Computed values

We ran DFT (PBEsol) on ZrSc2O (11-20) (space group P6_3/mmc, #194) (7.9 Å slab) and found that its work function is 3.18 eV.
When the (001) surface of Zr8Cu (space group I4/mmm) (4.2 Å film) is calculated with vdW-DF3-opt2, the work function is 3.90 eV.
We ran HISS on ZrHf4C2N3 (110) (space group I4mm, #107) (4.6 Å slab) (remark: doubtful) and found that its work function is 2.90 eV.
We ran AM05 on the (010) surface of Ba3Ag2Sn2 (space group C2/m) (9.9 Å film) and found that its work function is 1.77 eV.